Simulation summary

1. calcium copper silicide CaCu2Si (No. 166), (11-20)-oriented surface, slab thickness = 8.1 Å: PBEsol density of states N(E) averaged over approximately E_F ± 0.2 eV 0.399 states/eV per atom